Computed values

With r2SCAN+rVV10, we obtain for Re5/Mo(110) (most stable three-dimensional or standing geometry) a shortest intracluster Re–Re distance of 2.46 Å, a minimum distance to surface Mo atoms of 2.50 Å, a Q$_{Bader}$ of the cluster of -1.07 e, a μ$_{spin}$(cluster), Hirshfeld of 0.0 μ_B and an adhesion energy relative to the free cluster frozen in its supported geometry (positive = bound) of 17.71 eV.
With PBEsol, we obtain for a 3-atom Re cluster on bare tetragonal W2N(001), of the β-Mo2N type (lowest form found, including any reaction with the surface) (remark: it reacts with the surface, and a lower structure may well be missing; the surface is metastable, as it has a lower form) a shortest intracluster Re–Re distance of 2.94 Å, a minimum distance to surface N atoms of 1.91 Å, a Q$_{Bader}$ of the cluster of 0.01 e, a μ$_{spin}$(cluster), Hirshfeld of 0.0 μ_B and an adhesion energy relative to the free cluster frozen in its supported geometry (positive = bound) of 21.32 eV.